DFT results

Compound; Space group; Theory; Result
ordered Cs0.5Rb0.5CdSb; P4mm; DFT (PBEsol); formation energy -0.39 eV per atom
ordered CdGe0.5Si0.5AsP; C2; DFT (PBEsol); bulk modulus 70 GPa